| Compound | Theory | Remark | Result |
|---|---|---|---|
| PtSeTe on PtSe2 | r²SCAN+rVV10 with HSE06 band edges | this method failed a lab check: barrier for holes | valence band step from PtSeTe to PtSe$_{2}$ -0.853 eV |
| ZrSe$_{2}$/SnS$_{2}$ van der Waals heterostructure | r²SCAN+rVV10 with HSE06 band edges | this method failed a lab check: barrier for holes | valence band step from ZrSe$_{2}$ to SnS$_{2}$ -1.38 eV |